Simulation summary

At the PBE0-D3(BJ) level, the gas-phase reaction ReCp(CO)2(PEt3) → ReCp(CO)2 + PEt3 shows a Re-P bond length to the leaving ligand in the reactant of 2.323 Å, a sum of Wiberg-Mayer bond orders to the leaving ligand of 0.73, a relaxed force constant of the breaking bond of 231 N/m, a q$_{Bader}$(LG), reactant (LG = leaving group) of 0.22 e and a D$_e$ (frozen fragment geometries) of 338 kJ/mol.